At the Boltzmann equation in PET-MAD, on a structure that the potential relaxed and DFT didn't level, BeAlSiO3N (P21/m, no. 11) (temperature: 300, grain: 20) shows an average κL at 300 K (MLIP, BTE) of 77.77 W/m·K, a highest principal lattice thermal conductivity at 300 K from the Peierls–Boltzmann equation with a machine-learned force field of 123.44 W/m·K, a Boltzmann-transport lattice thermal conductivity κl along the poorest-conducting direction at 300 K from a machine-learned force field of 52.69 W/m·K, a ratio of κL along the most conductive direction to that along the least conductive at 300 K (Boltzmann transport, ML interatomic potential) of 2.34, a Tr(κL)/3 of the isotope-pure crystal at 300 K from the phonon Boltzmann equation with an ML interatomic potential of 78.46 W/m·K and a mean relative phonon linewidth at 300 K (BTE, machine-learning potential) of 0.40 %.
At the Boltzmann equation in PET-MAD, on a structure that the potential relaxed and DFT didn't level, CuCdPtTiO6 (P2221, no. 17) (temperature: 300) shows an average κL at 300 K (MLIP, BTE) of 5.76 W/m·K, a highest principal lattice thermal conductivity at 300 K from the Peierls–Boltzmann equation with a machine-learned force field of 8.17 W/m·K, a Boltzmann-transport lattice thermal conductivity κl along the poorest-conducting direction at 300 K from a machine-learned force field of 2.98 W/m·K, a ratio of κL along the most conductive direction to that along the least conductive at 300 K (Boltzmann transport, ML interatomic potential) of 2.74, a Tr(κL)/3 of the isotope-pure crystal at 300 K from the phonon Boltzmann equation with an ML interatomic potential of 5.81 W/m·K and a mean relative phonon linewidth at 300 K (BTE, machine-learning potential) of 3.49 %.
According to Boltzmann equation in PET-OMat, on a structure that the potential relaxed and DFT didn't, Ba6HgMn4O15 (R32, no. 155) (temperature: 300) has an average κL at 300 K (MLIP, BTE) of 1.15 W/m·K, a highest principal lattice thermal conductivity at 300 K from the Peierls–Boltzmann equation with a machine-learned force field of 1.57 W/m·K, a Boltzmann-transport lattice thermal conductivity κl along the poorest-conducting direction at 300 K from a machine-learned force field of 0.94 W/m·K, a ratio of κL along the most conductive direction to that along the least conductive at 300 K (Boltzmann transport, ML interatomic potential) of 1.67, a Tr(κL)/3 of the isotope-pure crystal at 300 K from the phonon Boltzmann equation with an ML interatomic potential of 1.15 W/m·K and a mean relative phonon linewidth at 300 K (BTE, machine-learning potential) of 5.04 %.
At the Boltzmann equation in PET-OMat, on a structure that the potential relaxed and DFT didn't level, Mg3NiO4 (Pm-3m) (temperature: 300, grain: 20) shows an average κL at 300 K (MLIP, BTE) of 27.03 W/m·K, a highest principal lattice thermal conductivity at 300 K from the Peierls–Boltzmann equation with a machine-learned force field of 27.03 W/m·K, a Boltzmann-transport lattice thermal conductivity κl along the poorest-conducting direction at 300 K from a machine-learned force field of 27.03 W/m·K, a ratio of κL along the most conductive direction to that along the least conductive at 300 K (Boltzmann transport, ML interatomic potential) of 1.00, a Tr(κL)/3 of the isotope-pure crystal at 300 K from the phonon Boltzmann equation with an ML interatomic potential of 28.22 W/m·K and a mean relative phonon linewidth at 300 K (BTE, machine-learning potential) of 1.22 %.
At the Boltzmann equation in PET-MAD, on a structure that the potential relaxed and DFT didn't level, ZnIn2GeN4 (I-42m, no. 121) (temperature: 300, grain: 20) shows an average κL at 300 K (MLIP, BTE) of 42.90 W/m·K, a highest principal lattice thermal conductivity at 300 K from the Peierls–Boltzmann equation with a machine-learned force field of 43.76 W/m·K, a Boltzmann-transport lattice thermal conductivity κl along the poorest-conducting direction at 300 K from a machine-learned force field of 42.48 W/m·K, a ratio of κL along the most conductive direction to that along the least conductive at 300 K (Boltzmann transport, ML interatomic potential) of 1.03, a Tr(κL)/3 of the isotope-pure crystal at 300 K from the phonon Boltzmann equation with an ML interatomic potential of 44.36 W/m·K and a mean relative phonon linewidth at 300 K (BTE, machine-learning potential) of 0.80 %.
According to Boltzmann equation in PET-MAD, on a structure that the potential relaxed and DFT didn't, Ca2SnO4 (Pbam, no. 55) (temperature: 300) has an average κL at 300 K (MLIP, BTE) of 10.96 W/m·K, a highest principal lattice thermal conductivity at 300 K from the Peierls–Boltzmann equation with a machine-learned force field of 16.97 W/m·K, a Boltzmann-transport lattice thermal conductivity κl along the poorest-conducting direction at 300 K from a machine-learned force field of 7.74 W/m·K, a ratio of κL along the most conductive direction to that along the least conductive at 300 K (Boltzmann transport, ML interatomic potential) of 2.19, a Tr(κL)/3 of the isotope-pure crystal at 300 K from the phonon Boltzmann equation with an ML interatomic potential of 11.14 W/m·K and a mean relative phonon linewidth at 300 K (BTE, machine-learning potential) of 1.44 %.
At the Boltzmann equation in PET-OMat, on a structure that the potential relaxed and DFT didn't level, Cu2SeO4 (P213) (temperature: 300) shows an average κL at 300 K (MLIP, BTE) of 0.97 W/m·K, a highest principal lattice thermal conductivity at 300 K from the Peierls–Boltzmann equation with a machine-learned force field of 0.97 W/m·K, a Boltzmann-transport lattice thermal conductivity κl along the poorest-conducting direction at 300 K from a machine-learned force field of 0.97 W/m·K, a ratio of κL along the most conductive direction to that along the least conductive at 300 K (Boltzmann transport, ML interatomic potential) of 1.00, a Tr(κL)/3 of the isotope-pure crystal at 300 K from the phonon Boltzmann equation with an ML interatomic potential of 0.97 W/m·K and a mean relative phonon linewidth at 300 K (BTE, machine-learning potential) of 5.44 %.
According to Boltzmann equation in PET-MAD, on a structure that the potential relaxed and DFT didn't, Be2GeO4 (R-3) (temperature: 300) has an average κL at 300 K (MLIP, BTE) of 30.66 W/m·K, a highest principal lattice thermal conductivity at 300 K from the Peierls–Boltzmann equation with a machine-learned force field of 39.94 W/m·K, a Boltzmann-transport lattice thermal conductivity κl along the poorest-conducting direction at 300 K from a machine-learned force field of 26.03 W/m·K, a ratio of κL along the most conductive direction to that along the least conductive at 300 K (Boltzmann transport, ML interatomic potential) of 1.53, a Tr(κL)/3 of the isotope-pure crystal at 300 K from the phonon Boltzmann equation with an ML interatomic potential of 32.23 W/m·K and a mean relative phonon linewidth at 300 K (BTE, machine-learning potential) of 0.40 %.
According to Boltzmann equation in PET-OMat, on a structure that the potential relaxed and DFT didn't, Cd2Ni3TeO8 (P4332, no. 212) (temperature: 300) (remark: without scattering by spins) has an average κL at 300 K (MLIP, BTE) of 5.66 W/m·K, a highest principal lattice thermal conductivity at 300 K from the Peierls–Boltzmann equation with a machine-learned force field of 5.66 W/m·K, a Boltzmann-transport lattice thermal conductivity κl along the poorest-conducting direction at 300 K from a machine-learned force field of 5.66 W/m·K, a ratio of κL along the most conductive direction to that along the least conductive at 300 K (Boltzmann transport, ML interatomic potential) of 1.00, a Tr(κL)/3 of the isotope-pure crystal at 300 K from the phonon Boltzmann equation with an ML interatomic potential of 5.71 W/m·K and a lattice thermal conductivity κa at 300 K (Boltzmann transport, ML potential) of 5.66 W/m·K.
At the Boltzmann equation in PET-MAD, on a structure that the potential relaxed and DFT didn't level, CdGa4ON4 (Imm2, no. 44) (temperature: 300) shows an average κL at 300 K (MLIP, BTE) of 38.30 W/m·K, a highest principal lattice thermal conductivity at 300 K from the Peierls–Boltzmann equation with a machine-learned force field of 49.63 W/m·K, a Boltzmann-transport lattice thermal conductivity κl along the poorest-conducting direction at 300 K from a machine-learned force field of 28.76 W/m·K, a ratio of κL along the most conductive direction to that along the least conductive at 300 K (Boltzmann transport, ML interatomic potential) of 1.73, a Tr(κL)/3 of the isotope-pure crystal at 300 K from the phonon Boltzmann equation with an ML interatomic potential of 41.21 W/m·K and a mean relative phonon linewidth at 300 K (BTE, machine-learning potential) of 0.49 %.
According to Boltzmann equation in PET-OMat, on a structure that the potential relaxed and DFT didn't, CaCuHf2O6 (Cmmm) (temperature: 300) has an average κL at 300 K (MLIP, BTE) of 4.92 W/m·K, a Tr(κL)/3 of the isotope-pure crystal at 300 K from the phonon Boltzmann equation with an ML interatomic potential of 4.94 W/m·K, a mean relative phonon linewidth at 300 K (BTE, machine-learning potential) of 5.92 %, an off-diagonal share of the lattice thermal conductivity at 300 K in an MLIP-based BTE calculation of 7.93 %, a MLIP-BTE ratio of four-phonon to total scattering for heat-conducting modes at T = 300 K of 14.3 % and a MLIP-BTE mean free path Λ50 at 50% thermal conductivity accumulation at 300 K of 16.7 nm.
According to Boltzmann equation in PET-MAD, on a structure that the potential relaxed and DFT didn't, Zr10Rh9CuSn2Bi8 (P-4, no. 81) (temperature: 300) has an average κL at 300 K (MLIP, BTE) of 6.34 W/m·K, a highest principal lattice thermal conductivity at 300 K from the Peierls–Boltzmann equation with a machine-learned force field of 6.80 W/m·K, a Boltzmann-transport lattice thermal conductivity κl along the poorest-conducting direction at 300 K from a machine-learned force field of 6.11 W/m·K, a ratio of κL along the most conductive direction to that along the least conductive at 300 K (Boltzmann transport, ML interatomic potential) of 1.11, a Tr(κL)/3 of the isotope-pure crystal at 300 K from the phonon Boltzmann equation with an ML interatomic potential of 6.36 W/m·K and a mean relative phonon linewidth at 300 K (BTE, machine-learning potential) of 0.67 %.